Simulation summary

According to HSE06-D3(BJ)//r²SCAN+rVV10 with a CCSD(T) cluster correction, the reaction AsH3(g) → AsH2* + H* (dissociative adsorption) at two bonded surface atoms (bare Si and bare Si) on otherwise H-passivated Si(110) surface (A = 1.25 nm² per surface cell) (remark: r2SCAN+rVV10 missed its lab check on barriers) has an activation barrier from the adsorbed state of 0.64 eV, a transition state energy with respect to the isolated reactants of -0.20 eV and a barrier for the reverse reaction of 2.42 eV.

According to RPBE//r²SCAN+rVV10, the reaction O-SiMe2(NMe2)* + N2O → O-SiMe(NMe2)(OMe)* + N2 (oxidant's insertion; following O-H* + SiMe2(NMe2)2 → O-SiMe2(NMe2)* + HNMe2; the grafted Si is bonded to one O of the surface) on α-cristobalite SiO2(101) with 4.9 single Si-OH groups per nm² (A = 1.63 nm² per surface cell) (remark: not checked against measurements) has an activation barrier from the adsorbed state of 2.80 eV, a transition state energy with respect to the isolated reactants of 2.91 eV, a barrier for the back reaction of the adsorbed products of 5.30 eV and an Ea,overall incl. desorption (largest energy increase from any state to a later one) of 2.91 eV.